| formula | symmetry | method | cell length a [Å] | cell parameter along the c axis [Å] | D_calc [g/cm3] | mean NN distance [Å] | minimum distance between any two atoms [Å] |
|---|---|---|---|---|---|---|---|
| N3NbTa2 | No. 189 | DFT-PBEsol | 5.184 | 2.895 | 12.25 | 2.082 | 2.046 |